| formula | case | theory | remark | result |
|---|---|---|---|---|
| CHCHNH2 adsorbed on Al-terminated NiAl(100) | - | rev-vdW-DF2 | - | net QTAIM charge on the adsorbate -2.13 e; work-function difference between the surface with and without the adsorbate, one adsorbate per 1.0 nm² -0.50 eV; highest-frequency harmonic mode of the adsorbate 3335 cm^-1 |
| Si2H6 on Ni-terminated δ-Ni2Si(100) (b < a < c setting) with 2.9 PF3 nm⁻² preadsorbed | cell cross-section 1.05 nm^2 | rev-vdW-DF2 | the layer rearranges into a higher form than its reference, and a lower one may exist; it may split as it lands | net QTAIM charge on the adsorbate 0.10 e; adsorption-induced work function change -0.22 eV; highest-frequency harmonic mode of the adsorbate 2138 cm^-1 |
| Al(CH3) on Al/Rh-terminated RhAl(110) with 4.0 preadsorbed Cl atoms/nm² | cell cross-section 1.01 nm^2 | rev-vdW-DF2 | - | net QTAIM charge on the adsorbate 1.26 e; adsorption-induced work function change 0.07 eV; highest-frequency harmonic mode of the adsorbate 3003 cm^-1 |
| SiH2I2* on Si-terminated NbSi2(10-12) precovered by CH3* at 7.8 nm⁻² | cell cross-section 1.53 nm^2 | rev-vdW-DF2 | the surface itself rearranges; an adsorbed state may be short-lived; it may split as it lands; may include a further rebuilding of the surface | net QTAIM charge on the adsorbate 0.02 e; adsorption-induced work function change 0.09 eV; highest-frequency harmonic mode of the adsorbate 2188 cm^-1 |
| atomic H adsorbed on Al-terminated Al3Ti(110) precovered with 10.0 Cl per nm² | 1.4 nm² cell | rev-vdW-DF2 | the surface itself rearranges; an adsorbed state may be short-lived; the layer has a lower arrangement that the search missed; may include a further rebuilding of the surface | net QTAIM charge on the adsorbate -0.84 e; adsorption-induced work function change 0.02 eV; highest-frequency harmonic mode of the adsorbate 1530 cm^-1 |
| Sn(NMe2)4 adsorbed on amorphous HfO2 with 6.7 F per nm² | coverage 0.84 per nm², intact | r2SCAN+rVV10 | one small patch, and a learned potential made the glass; the surface is metastable, as it has a lower form | net atoms-in-molecules (Bader) charge on the adsorbate 0.18 e; vacuum level shift ΔE_vac due to adsorption -1.35 eV |
| NH3 adsorbed on the Mo(110) surface precovered with 6.2 × 10^14 I atoms/cm² | cell cross-section 1.12 nm^2 | rev-vdW-DF2 | - | net QTAIM charge on the adsorbate 0.03 e; adsorption-induced work function change -0.21 eV; highest-frequency harmonic mode of the adsorbate 3398 cm^-1 |
| WF6 adsorbed on Pt(111)-(2×2)-O with 0.25 ML O in fcc hollows | molecular adsorption, coverage 0.94 nm⁻² | r2SCAN+rVV10 | - | net atoms-in-molecules (Bader) charge on the adsorbate -0.06 e; work function change upon adsorption -0.07 eV |
| CH3CH2CH2C/Ni2Al3(10-11) (Al-terminated) | - | rev-vdW-DF2 | - | net QTAIM charge on the adsorbate -2.27 e; work-function difference between the surface with and without the adsorbate, one adsorbate per 1.21 nm² -0.19 eV; highest-frequency harmonic mode of the adsorbate 3010 cm^-1 |
| HCl adsorbed on the Rh(211) surface precovered with 5.6 × 10^14 Cl atoms/cm² | cell cross-section 1.07 nm^2 | rev-vdW-DF2 | - | net QTAIM charge on the adsorbate 0.07 e; adsorption-induced work function change -0.13 eV; highest-frequency harmonic mode of the adsorbate 2332 cm^-1 |
| Co(CH3NC(CH3)NCH2)(Me-amd) adsorbed on Co/Si-terminated CoSi2(110) | Me-amd: N,N'-dimethylacetamidinate | rev-vdW-DF2 | - | net QTAIM charge on the adsorbate -1.33 e; work-function difference between the surface with and without the adsorbate, one adsorbate per 1.62 nm² -1.68 eV; highest-frequency harmonic mode of the adsorbate 3053 cm^-1 |
| SiH2Cl adsorbed on the mixed nickel/silicon-terminated (111) face of NiSi already carrying 7.8 nickel adatoms per square nanometer | cell cross-section 1.16 nm^2 | rev-vdW-DF2 | an adsorbed state may be short-lived | net QTAIM charge on the adsorbate -0.07 e; adsorption-induced work function change 0.03 eV; highest-frequency harmonic mode of the adsorbate 2135 cm^-1 |
| Co(CO)4 adsorbed on Al/Co-terminated CoAl(110) precovered with 4.4 H per nm² | 0.91 nm² cell | rev-vdW-DF2 | it may split as it lands | net QTAIM charge on the adsorbate -1.05 e; adsorption-induced work function change 0.75 eV; highest-frequency harmonic mode of the adsorbate 2018 cm^-1 |
| Ir(100) with adsorbed CCHCCH(O)CH2CH2CC | - | rev-vdW-DF2 | - | net QTAIM charge on the adsorbate -1.29 e; work-function difference between the surface with and without the adsorbate, one adsorbate per 1.19 nm² -1.10 eV; highest-frequency harmonic mode of the adsorbate 3016 cm^-1 |
| Ti(NMe2)4 adsorbed on fluorinated β-Ga2O3(010), with 2.9 terminal F and 8.7 bridging F per nm² | molecular adsorption, coverage 0.73 nm⁻² | r2SCAN+rVV10 | the surface is metastable, as it has a lower form | net atoms-in-molecules (Bader) charge on the adsorbate 0.49 e; vacuum level shift ΔE_vac due to adsorption -1.89 eV |
| SiH3CH3 adsorbed on Si-terminated MnP-type RhSi(011) (axes b < a < c) precovered with 8.8 CH3 per nm² | cell cross-section 1.58 nm^2 | rev-vdW-DF2 | the layer rearranges into a lower form than its reference; the search may have missed a lower arrangement of the layer | net QTAIM charge on the adsorbate 0.00 e; adsorption-induced work function change 0.04 eV; highest-frequency harmonic mode of the adsorbate 3028 cm^-1 |
| HfCp2(NH)Cl adsorbed on Hf/N-terminated HfN(100) | - | rev-vdW-DF2 | - | net QTAIM charge on the adsorbate -1.10 e; work-function difference between the surface with and without the adsorbate, one adsorbate per 1.54 nm² 0.26 eV; highest-frequency harmonic mode of the adsorbate 3429 cm^-1 |